Formula; Symmetry; System; Theory; Result
RbBe2F5; C2; +4.5% shear strain between [010] and [100]; DFT (PBEsol); "E_strain 1.733 meV atom⁻¹; shear component of the stress tensor 0.857 GPa"
SrCaO2; I41/amd; -3% uniaxial strain along [110]; r2SCAN+D3(BJ)-ATM; "E_strain 7.356 meV atom⁻¹; uniaxial stress (+ tensile, − compressive) -5.146 GPa"